gaseous SiHCl2Br, name: bromodichlorosilane / binary-encounter-Bethe (BEB) theory on G0W0 levels//ωB97X-D3(BJ) (remark: not checked against measurements) / total electron-impact ionization cross section at 100 eV 13.1 Å² / total electron-impact ionization cross section at 200 eV 9.95 Å² / total electron-impact ionization cross section at 500 eV 5.61 Å² / total electron-impact ionization cross section at 1000 eV 3.34 Å²
gaseous RuO2Br, name: bromodioxoruthenium / binary-encounter-Bethe (BEB) theory on G0W0 levels//ωB97X-D3(BJ) (remark: not checked against measurements) / total electron-impact ionization cross section at 100 eV 11.5 Å² / total electron-impact ionization cross section at 200 eV 9.47 Å² / total electron-impact ionization cross section at 500 eV 5.76 Å² / total electron-impact ionization cross section at 1000 eV 3.54 Å²
gaseous TaCl4(OCH2CF3), name: tetrachloro(2,2,2-trifluoroethoxo)tantalum / binary-encounter-Bethe (BEB) theory on G0W0 levels//ωB97X-D3(BJ) (remark: not checked against measurements) / total electron-impact ionization cross section at 100 eV 25.6 Å² / total electron-impact ionization cross section at 200 eV 21.0 Å² / total electron-impact ionization cross section at 500 eV 12.7 Å² / total electron-impact ionization cross section at 1000 eV 7.80 Å²
gaseous NbCl5(OMe2), name: pentachloro(dimethyl ether)niobium / binary-encounter-Bethe (BEB) theory on Hartree-Fock orbitals with an ωB97M-V threshold (remark: not checked against measurements) / total electron-impact ionization cross section at 100 eV 24.7 Å² / total electron-impact ionization cross section at 200 eV 19.6 Å² / total electron-impact ionization cross section at 500 eV 11.5 Å² / total electron-impact ionization cross section at 1000 eV 6.96 Å²
gaseous SF2Br, name: bromodifluorosulfur / binary-encounter-Bethe (BEB) theory on G0W0 levels//ωB97X-D3(BJ) (remark: not checked against measurements) / total electron-impact ionization cross section at 100 eV 9.22 Å² / total electron-impact ionization cross section at 200 eV 7.71 Å² / total electron-impact ionization cross section at 500 eV 4.73 Å² / total electron-impact ionization cross section at 1000 eV 2.92 Å²
gaseous NiHBr, name: bromohydridonickel / binary-encounter-Bethe (BEB) theory on G0W0 levels//ωB97X-D3(BJ) (remark: not checked against measurements) / total electron-impact ionization cross section at 100 eV 7.78 Å² / total electron-impact ionization cross section at 200 eV 6.45 Å² / total electron-impact ionization cross section at 500 eV 4.07 Å² / total electron-impact ionization cross section at 1000 eV 2.58 Å²
gaseous Zn(OH)2, name: dihydroxozinc / binary-encounter-Bethe (BEB) theory on G0W0 levels//ωB97X-D3(BJ) (remark: not checked against measurements) / total electron-impact ionization cross section at 100 eV 7.03 Å² / total electron-impact ionization cross section at 200 eV 6.41 Å² / total electron-impact ionization cross section at 500 eV 4.35 Å² / total electron-impact ionization cross section at 1000 eV 2.84 Å²
gaseous SbCl2Br, name: bromodichloroantimony / binary-encounter-Bethe (BEB) theory on G0W0 levels//ωB97X-D3(BJ) (remark: not checked against measurements) / total electron-impact ionization cross section at 100 eV 14.4 Å² / total electron-impact ionization cross section at 200 eV 10.8 Å² / total electron-impact ionization cross section at 500 eV 6.01 Å² / total electron-impact ionization cross section at 1000 eV 3.56 Å²
gaseous BH2(SiMe3), name: (trimethylsilyl)borane / binary-encounter-Bethe (BEB) theory on G0W0 levels//ωB97X-D3(BJ) (remark: not checked against measurements) / total electron-impact ionization cross section at 100 eV 15.4 Å² / total electron-impact ionization cross section at 200 eV 11.8 Å² / total electron-impact ionization cross section at 500 eV 6.72 Å² / total electron-impact ionization cross section at 1000 eV 4.02 Å²
gaseous Hf(OMe)3(OSiMe3), name: trimethoxo(trimethylsiloxo)hafnium / binary-encounter-Bethe (BEB) theory on G0W0 levels//ωB97X-D3(BJ) (remark: not checked against measurements) / total electron-impact ionization cross section at 100 eV 33.2 Å² / total electron-impact ionization cross section at 200 eV 26.7 Å² / total electron-impact ionization cross section at 500 eV 15.9 Å² / total electron-impact ionization cross section at 1000 eV 9.66 Å²
gaseous SiMe3(OH), name: hydroxytrimethylsilane / binary-encounter-Bethe (BEB) theory on G0W0 levels//ωB97X-D3(BJ) (remark: not checked against measurements) / total electron-impact ionization cross section at 100 eV 14.3 Å² / total electron-impact ionization cross section at 200 eV 11.3 Å² / total electron-impact ionization cross section at 500 eV 6.60 Å² / total electron-impact ionization cross section at 1000 eV 3.99 Å²
gaseous Si(OMe)3(O2CH), name: (formato)trimethoxysilane / binary-encounter-Bethe (BEB) theory on G0W0 levels//ωB97X-D3(BJ) (remark: not checked against measurements) / total electron-impact ionization cross section at 100 eV 21.3 Å² / total electron-impact ionization cross section at 200 eV 17.8 Å² / total electron-impact ionization cross section at 500 eV 10.9 Å² / total electron-impact ionization cross section at 1000 eV 6.68 Å²
gaseous CuFCl, name: chlorofluorocopper / binary-encounter-Bethe (BEB) theory on G0W0 levels//ωB97X-D3(BJ) (remark: not checked against measurements) / total electron-impact ionization cross section at 100 eV 7.40 Å² / total electron-impact ionization cross section at 200 eV 6.57 Å² / total electron-impact ionization cross section at 500 eV 4.37 Å² / total electron-impact ionization cross section at 1000 eV 2.83 Å²
gaseous NiCl2(C2H4), name: dichloro(ethylene)nickel / binary-encounter-Bethe (BEB) theory on G0W0 levels//ωB97X-D3(BJ) (remark: not checked against measurements) / total electron-impact ionization cross section at 100 eV 14.7 Å² / total electron-impact ionization cross section at 200 eV 12.2 Å² / total electron-impact ionization cross section at 500 eV 7.53 Å² / total electron-impact ionization cross section at 1000 eV 4.69 Å²
gaseous AlH3(SMe2), name: (dimethyl sulfide)trihydridoaluminium / binary-encounter-Bethe (BEB) theory on G0W0 levels//ωB97X-D3(BJ) (remark: not checked against measurements) / total electron-impact ionization cross section at 100 eV 13.6 Å² / total electron-impact ionization cross section at 200 eV 10.2 Å² / total electron-impact ionization cross section at 500 eV 5.77 Å² / total electron-impact ionization cross section at 1000 eV 3.43 Å²
gaseous Si(OMe)3(OAc), name: (acetato)trimethoxysilane / binary-encounter-Bethe (BEB) theory on G0W0 levels//ωB97X-D3(BJ) (remark: not checked against measurements) / total electron-impact ionization cross section at 100 eV 24.2 Å² / total electron-impact ionization cross section at 200 eV 20.0 Å² / total electron-impact ionization cross section at 500 eV 12.2 Å² / total electron-impact ionization cross section at 1000 eV 7.47 Å²